Ba2Pt2Au (Immm) by r2SCAN → average volume per atom 26.1 Å³/atom
ordered Tl₂SiTe₂.₅Se₀.₅ (P1̄, triclinic) by r2SCAN+rVV10 → average volume per atom 31.8 Å³/atom